We ran r2SCAN+rVV10 on a substitutional Co impurity at the Ni site in Sc$_{2}$Ni$_{2}$O$_{7}$ in Fd$\bar{3}$m (1 out of 8) and found that its total spin magnetic moment of the cell is 1 μB and its maximum spin magnetic moment on a single atom is 0.894 μB.

When a substitutional Fe impurity at the Co site (site 2 of 3) in Sr$_{2}$RuCo$_{3}$Ge$_{4}$ in C222 (1 out of 9) is calculated with HSE06 hybrid DFT, the substitution energy is 1.21 eV.

When a substitutional Mg impurity at the Ag site in WPt$_{6}$Ag in P4/mmm (1 out of 4) is calculated with MACE-MPA-0 (machine-learned potential), the substitution energy is -2.18 eV.

We ran HSE06 hybrid DFT on PbSi$_{4}$Ge$_{4}$C in P1 and found that its volume per atom is 20.3 Å^3/atom.